Calculations on a free-standing 1.84 nm thick (010) film of NiSi (space group Pnma) (11 atomic layers, with 3.5 F atoms/nm² adsorbed in an ordered layer on the top face) with PBEsol on rescaled r2SCAN geometries (remark: not checked against measurements) yield an E_ads per F atom (vs. ½ F2, negative = exothermic, ZPE excluded) of -4.22 eV.